Computed values

The jump of one host Zr atom into a neighboring Zr vacancy in ZrSi₂ (zirconium disilicide) (Cmcm) (hop length 3.69 Å, hop vector (-1, 0, 0) in units of the lattice vectors a, b, c) was studied in PBEsol (remark: not checked against measurements), where its activation barrier for the jump equals 5.35 eV.
The jump of one solute Mn atom into a neighboring Ru vacancy in Ru (P63/mmc) (2.7 Å jump with fractional vector 1, 1, 0) was studied in RPBE (remark: not checked against measurements), where its activation barrier for the jump equals 1.26 eV.
Within PBEsol, the jump of one host Al atom into a neighboring Al vacancy in Al₅W (P6₃22) (Al(6g) → equivalent site, jump length 2.79 Å, fractional displacement (0.33, 0.66, 0)) (remark: not checked against measurements) is found to have an activation barrier for the jump of 0.57 eV.
Within PBEsol, the jump of one host Zr atom into a neighboring Zr vacancy in Zr₂Si (dizirconium silicide) (I4/mcm) (hop length 3.38 Å, hop vector (-0.32, 0, -0.5) in units of the lattice vectors a, b, c) (remark: not checked against measurements; not relaxed in its magnetic state) is found to have an activation barrier for the jump of 2.72 eV.
The jump of one host Al atom into a neighboring Al vacancy in Al₃Ti (titanium trialuminide) (I4/mmm) (Al(2b) → Al(4d) jump, d = 2.87 Å, fractional displacement (0, -0.5, -0.25), D0_22 structure) was studied in r2SCAN (remark: not checked against measurements), where its activation barrier for the jump equals 1.04 eV and its reverse migration barrier equals 1.34 eV.
The jump of one host Ni atom into a neighboring Ni vacancy in Ni₅Al₃ (Cmmm) (2.64 Å hop from the 4e to the 4h Wyckoff position of Ni, fractional displacement (0.03, -0.25, 0.5), in the a < b setting) was studied in PBEsol (remark: not checked against measurements), where its activation barrier for the jump equals 1.98 eV and its reverse migration barrier equals 1.81 eV.
The jump of one solute Cu atom into a neighboring Au vacancy in Au (Fm-3m) (2.92 Å jump with fractional vector 0, 0.5, 0.5) was studied in PBEsol (remark: not checked against measurements), where its activation barrier for the jump equals 0.53 eV.
Within RPBE, the jump of one host Re atom into a neighboring Re vacancy in Re₂Al (I4/mmm) (hop length 2.62 Å, hop vector (-0.5, 0.5, -0.16) in units of the lattice vectors a, b, c) (remark: not checked against measurements; not relaxed in its magnetic state) is found to have an activation barrier for the jump of 1.94 eV.
The jump of one host Al atom into a neighboring Al vacancy in CuAl₂ (copper dialuminide) (I4/mcm) (hop length 2.7 Å, hop vector (-0.32, -0.32, 0) in units of the lattice vectors a, b, c) was studied in r2SCAN (remark: not checked against measurements), where its activation barrier for the jump equals 0.53 eV.
The jump of one host Rh atom into a neighboring Rh vacancy in Rh₂Si (Pnma) (Rh(4c) → Rh(4c), d = 2.8 Å, jump vector (-0.18, -0.5, -0.23) in units of a, b, c, nearest neighbor Si at 2.47 Å from the initial site and 2.39 Å from the final site) was studied in RPBE (remark: not checked against measurements), where its activation barrier for the jump equals 1.37 eV and its reverse migration barrier equals 1.40 eV.
Within r2SCAN, the jump of one host Al atom into a neighboring Al vacancy in Ni₂Al₃ (P3̄m1) (Al(2d) → equivalent Al(2d), d = 2.73 Å, jump vector (0.33, 0.67, -0.3) in units of a, b, c) (remark: not checked against measurements) is found to have an activation barrier for the jump of 0.66 eV.
The jump of one host Pd atom into a neighboring Pd vacancy in PdSi (palladium monosilicide) (Pnma) (hop length 2.91 Å, hop vector (-0.01, -0.5, -0.38) in units of the lattice vectors a, b, c) was studied in PBEsol (remark: not checked against measurements), where its activation barrier for the jump equals 1.60 eV.
The jump of one solute Hf atom into a neighboring Al vacancy in Al (aluminum) (Fm3̄m) (hop length 2.83 Å, hop vector (0, 0.5, 0.5) in units of the lattice vectors a, b, c) was studied in PBEsol (remark: not checked against measurements), where its activation barrier for the jump equals 1.10 eV.
The jump of one host Al atom into a neighboring Al vacancy in AuAl₂ (purple plague) (Fm3̄m) (hop length 3.01 Å, hop vector (0, 0, 0.5) in units of the lattice vectors a, b, c) was studied in RPBE (remark: not checked against measurements), where its activation barrier for the jump equals 0.88 eV.
Within r2SCAN, the jump of one solute Pt atom into a neighboring Mo vacancy in Mo (molybdenum) (Im3̄m) (hop length 2.73 Å, hop vector (0.5, 0.5, 0.5) in units of the lattice vectors a, b, c) (remark: not checked against measurements) is found to have an activation barrier for the jump of 0.95 eV.
Within PBEsol, the jump of one host Si atom into a neighboring Si vacancy in VSi2 (P6222) (2.65 Å jump with fractional vector 0.33, -0.35, 0) (remark: not checked against measurements) is found to have an activation barrier for the jump of 0.59 eV.
Within r2SCAN, the jump of one host Ta atom into a neighboring Ta vacancy in Ta₂Si (ditantalum silicide) (I4/mcm) (hop length 3.23 Å, hop vector (0, -0.33, 0.5) in units of the lattice vectors a, b, c) (remark: not checked against measurements) is found to have an activation barrier for the jump of 4.70 eV.
The jump of one host Ti atom into a neighboring Ti vacancy in TiSi₂ (titanium disilicide) (Cmcm) (hop length 3.53 Å, hop vector (1, 0, 0) in units of the lattice vectors a, b, c) was studied in PBEsol (remark: not checked against measurements), where its activation barrier for the jump equals 5.65 eV.
Within RPBE, the jump of one solute Ti atom into a neighboring Ag vacancy in Ag (silver) (Fm3̄m) (hop length 2.9 Å, hop vector (0, 0.5, 0.5) in units of the lattice vectors a, b, c) (remark: not checked against measurements; not relaxed in its magnetic state) is found to have an activation barrier for the jump of 0.56 eV.
The jump of one solute Ta atom into a neighboring Cu vacancy in Cu (Fm-3m) (2.53 Å jump with fractional vector 0, 0.5, 0.5) was studied in PBEsol (remark: not checked against measurements; may depend on the cell's size), where its activation barrier for the jump equals 0.54 eV.
Within r2SCAN, the jump of one host Si atom into a neighboring Si vacancy in IrSi (iridium monosilicide) (Pnma) (hop length 3.27 Å, hop vector (0, -1, 0) in units of the lattice vectors a, b, c) (remark: not checked against measurements; the crystal distorts easily, so it may depend on the cell; may depend on the cell's size; the jump passes through an intermediate minimum) is found to have an activation barrier for the jump of 1.40 eV.
Within RPBE, the jump of one host Hf atom into a neighboring Hf vacancy in HfSi2 (Cmcm) (3.66 Å jump with fractional vector -1, 0, 0) (remark: not checked against measurements; another atom leaves its site on the way) is found to have an activation barrier for the jump of 5.03 eV.
Within RPBE, the jump of one host Al atom into a neighboring Al vacancy in Al₃Li (Pm3̄m) (hop length 2.83 Å, hop vector (0, 0.5, 0.5) in units of the lattice vectors a, b, c) (remark: not checked against measurements) is found to have an activation barrier for the jump of 0.63 eV.
The jump of one host Al atom into a neighboring Al vacancy in Al₃Zr (zirconium trialuminide) (I4/mmm) (D0_23 phase, 2.83 Å hop between symmetry-equivalent Al sites (Wyckoff 4c), jump vector (-0.5, -0.5, 0) in fractional coordinates) was studied in PBEsol (remark: not checked against measurements), where its activation barrier for the jump equals 0.83 eV.